Computed values

an isolated pair of neutral Si and Rb atoms, lowest electronic state found, relative to the separate atoms by scalar-relativistic r2SCAN (remark: not checked against measurements) -> potential energy of interaction with the atoms 0.2 Å apart 9747.5 eV, potential energy of interaction with the atoms 0.25 Å apart 6036.5 eV, potential energy of interaction with the atoms 0.3 Å apart 3927.1 eV, potential energy of interaction with the atoms 0.35 Å apart 2687.4 eV, potential energy of interaction with the atoms 0.4 Å apart 1925.8 eV, potential energy of interaction with the atoms 0.45 Å apart 1429.0 eV
two-atom system of uncharged N and Si in free space, lowest electronic state found, relative to the separate atoms by scalar-relativistic ωB97M-V (remark: not checked against measurements) -> potential energy of interaction with the atoms 0.4 Å apart 506.4 eV, potential energy of interaction with the atoms 0.45 Å apart 365.9 eV, potential energy of interaction with the atoms 0.5 Å apart 270.6 eV, potential energy of interaction with the atoms 0.6 Å apart 158.1 eV, potential energy of interaction with the atoms 0.7 Å apart 99.33 eV, potential energy of interaction with the atoms 0.8 Å apart 64.23 eV
two-atom system of uncharged He and Sb in free space, lowest electronic state found, relative to the separate atoms by scalar-relativistic LDA (remark: not checked against measurements) -> potential energy of interaction with the atoms 2.4 Å apart 0.308 eV, potential energy of interaction with the atoms 2.6 Å apart 0.147 eV, potential energy of interaction with the atoms 2.8 Å apart 0.062 eV, potential energy of interaction with the atoms 3 Å apart 0.019 eV, potential energy of interaction with the atoms 3.25 Å apart -0.003 eV
an isolated pair of neutral Ga and Ge atoms, lowest electronic state found, relative to the separate atoms by scalar-relativistic PBE0 (remark: not checked against measurements) -> potential energy of interaction with the atoms 1.2 Å apart 39.94 eV, potential energy of interaction with the atoms 1.3 Å apart 25.34 eV, potential energy of interaction with the atoms 1.4 Å apart 15.95 eV, potential energy of interaction with the atoms 1.5 Å apart 9.777 eV, potential energy of interaction with the atoms 1.6 Å apart 5.683 eV, potential energy of interaction with the atoms 1.8 Å apart 1.188 eV
two-atom system of uncharged F and Mn in free space, lowest electronic state found, relative to the separate atoms by scalar-relativistic PBE0 (remark: not checked against measurements) -> potential energy of interaction with the atoms 1.5 Å apart -2.756 eV
two-atom system of uncharged H and Na in free space, lowest electronic state found, relative to the separate atoms by scalar-relativistic r2SCAN (remark: not checked against measurements) -> potential energy of interaction with the atoms 0.05 Å apart 2338.2 eV, potential energy of interaction with the atoms 0.07 Å apart 1510.2 eV, potential energy of interaction with the atoms 0.1 Å apart 919.4 eV, potential energy of interaction with the atoms 0.125 Å apart 656.5 eV, potential energy of interaction with the atoms 0.15 Å apart 487.6 eV, potential energy of interaction with the atoms 0.2 Å apart 288.9 eV
an isolated pair of neutral Se and Y atoms, lowest electronic state found, relative to the separate atoms by scalar-relativistic CCSD(T) (remark: not checked against measurements) -> potential energy of interaction with the atoms 0.4 Å apart 3951.0 eV, potential energy of interaction with the atoms 0.45 Å apart 2839.5 eV, potential energy of interaction with the atoms 0.6 Å apart 1136.1 eV, potential energy of interaction with the atoms 0.7 Å apart 647.6 eV, potential energy of interaction with the atoms 0.8 Å apart 397.9 eV, potential energy of interaction with the atoms 0.9 Å apart 257.5 eV
two-atom system of uncharged Zr and Cs in free space, lowest electronic state found, relative to the separate atoms by scalar-relativistic MP2 (remark: not checked against measurements) -> potential energy of interaction with the atoms 3 Å apart -0.061 eV
two-atom system of uncharged Ar and Mn in free space, lowest electronic state found, relative to the separate atoms by scalar-relativistic ωB97M-V (remark: not checked against measurements) -> potential energy of interaction with the atoms 1.1 Å apart 49.97 eV, potential energy of interaction with the atoms 1.2 Å apart 34.37 eV, potential energy of interaction with the atoms 1.3 Å apart 23.89 eV, potential energy of interaction with the atoms 1.4 Å apart 16.66 eV, potential energy of interaction with the atoms 1.5 Å apart 11.78 eV, potential energy of interaction with the atoms 1.6 Å apart 8.275 eV
two-atom system of uncharged Y and Te in free space, lowest electronic state found, relative to the separate atoms by scalar-relativistic Hartree-Fock (remark: not checked against measurements) -> potential energy of interaction with the atoms 0.8 Å apart 615.9 eV, potential energy of interaction with the atoms 0.9 Å apart 389.1 eV, potential energy of interaction with the atoms 1 Å apart 257.7 eV, potential energy of interaction with the atoms 1.1 Å apart 176.0 eV, potential energy of interaction with the atoms 1.2 Å apart 121.8 eV, potential energy of interaction with the atoms 1.3 Å apart 84.75 eV
an isolated pair of neutral Fe and Cd atoms, lowest electronic state found, relative to the separate atoms by scalar-relativistic CCSD(T) (remark: not checked against measurements) -> potential energy of interaction with the atoms 0.8 Å apart 350.5 eV, potential energy of interaction with the atoms 0.9 Å apart 220.9 eV, potential energy of interaction with the atoms 1 Å apart 143.8 eV, potential energy of interaction with the atoms 1.1 Å apart 94.64 eV, potential energy of interaction with the atoms 1.2 Å apart 63.01 eV, potential energy of interaction with the atoms 1.4 Å apart 28.78 eV
two-atom system of uncharged Cr and Mo in free space, lowest electronic state found, relative to the separate atoms by scalar-relativistic r2SCAN (remark: not checked against measurements) -> potential energy of interaction with the atoms 0.25 Å apart 10321.4 eV, potential energy of interaction with the atoms 0.3 Å apart 6820.8 eV, potential energy of interaction with the atoms 0.35 Å apart 4544.7 eV, potential energy of interaction with the atoms 0.4 Å apart 3161.8 eV, potential energy of interaction with the atoms 0.45 Å apart 2270.5 eV, potential energy of interaction with the atoms 0.5 Å apart 1663.1 eV
two-atom system of uncharged Pd and Sb in free space, lowest electronic state found, relative to the separate atoms by scalar-relativistic MP2 (remark: not checked against measurements) -> potential energy of interaction with the atoms 0.9 Å apart 409.9 eV, potential energy of interaction with the atoms 1 Å apart 264.4 eV, potential energy of interaction with the atoms 1.1 Å apart 172.0 eV, potential energy of interaction with the atoms 1.2 Å apart 110.3 eV, potential energy of interaction with the atoms 1.3 Å apart 69.55 eV, potential energy of interaction with the atoms 1.4 Å apart 43.50 eV
two-atom system of uncharged N and Ni in free space, lowest electronic state found, relative to the separate atoms by scalar-relativistic PBE0 (remark: not checked against measurements) -> potential energy of interaction with the atoms 0.125 Å apart 9501.0 eV, potential energy of interaction with the atoms 0.15 Å apart 6875.4 eV, potential energy of interaction with the atoms 0.2 Å apart 3896.6 eV, potential energy of interaction with the atoms 0.25 Å apart 2401.1 eV, potential energy of interaction with the atoms 0.3 Å apart 1587.1 eV, potential energy of interaction with the atoms 0.35 Å apart 1104.7 eV
an isolated pair of neutral Bi atoms, lowest electronic state found, relative to the separate atoms by scalar-relativistic r2SCAN (remark: not checked against measurements; lacks spin-orbit coupling, which matters here) -> potential energy of interaction with the atoms 1.2 Å apart 194.6 eV, potential energy of interaction with the atoms 1.3 Å apart 127.4 eV, potential energy of interaction with the atoms 1.4 Å apart 84.06 eV, potential energy of interaction with the atoms 1.5 Å apart 55.67 eV, potential energy of interaction with the atoms 1.6 Å apart 36.74 eV, potential energy of interaction with the atoms 1.8 Å apart 15.19 eV
an isolated pair of neutral H and Sn atoms, lowest electronic state found, relative to the separate atoms by scalar-relativistic r2SCAN (remark: not checked against measurements) -> potential energy of interaction with the atoms 0.6 Å apart 67.18 eV, potential energy of interaction with the atoms 0.7 Å apart 40.97 eV, potential energy of interaction with the atoms 0.8 Å apart 25.58 eV, potential energy of interaction with the atoms 0.9 Å apart 15.62 eV, potential energy of interaction with the atoms 1 Å apart 9.003 eV, potential energy of interaction with the atoms 1.1 Å apart 4.618 eV